First-principles data

[PBE] Ge2Si in P3m1, neutral Ge vacancy (next to 1 Ge and 3 Si), 24-atom cell, Ge-rich growth conditions (remark: doubtful): formation energy = 2.24 eV
[MACE-MPA-0+D3(BJ) (machine-learned potential)] cubic SrTiO3: bulk modulus = 180 GPa [measured: bulk modulus 172.03 GPa (perovskite, cubic, 298 K, isothermal, from single-crystal elastic constants, ultrasonic pulse)]
[RPBE] Ru3Rh in P-6m2, Au dopant on a Ru site (next to 12 Ru), 16.7% Au-doped, under -0.5% (0001) epitaxial strain: density of states within about 0.4 eV of the Fermi level = 1.098 states/eV per atom
[CHGNet 0.3.0+D3(BJ) (machine-learned potential)] (100)-oriented MgZnO2 surface in Pmn21, slab thickness = 6.6 Å: surface energy = 1.32 J/m2
[PBE+D3(BJ)] HfTaS2Te2 in P2/m, 2D form, 1L: formation energy = -0.83 eV/atom
[r2SCAN] (11-20)-oriented AuAlTe2 surface in P3m1, slab thickness = 6.6 Å: ionization potential = 5.29 eV
[PBE] Si5CSn4 in P1: volume = 23.1 Å³/atom
[MACE-MPA-0+D3(BJ) (machine-learned potential)] SnHf2TiO8 in P3m1: volume = 28.7 Å³/atom